Simulation summary

Calculations on low-density a-InGaZnO4 (4.75 g/cm³) with interstitial H (charge state +1, H forms a hydroxyl on an O with three In neighbours (2.20, 2.25, 2.34 Å), nearest other O 2.34 Å from H) with r²SCAN (remark: a learned potential made the glass; this method's wavenumbers just missed their lab check) yield a harmonic O-H stretch wavenumber of 3650 cm-1, a O-H bond length of 0.972 Å and a Bader charge of H of 0.58 e.

Calculations on H_i in a-In-Ga-Zn-O (In:Ga:Zn = 3:2:1) (charge state +1, OH group bound to Ga (1.90 Å) and Zn (2.00 Å) through O, H···O distance to the next O 1.67 Å) with r²SCAN (remark: a learned potential made the glass; this method's wavenumbers just missed their lab check) yield a harmonic O-H stretch wavenumber of 3024 cm-1, a O-H bond length of 1.000 Å and a Bader charge of H of 0.62 e.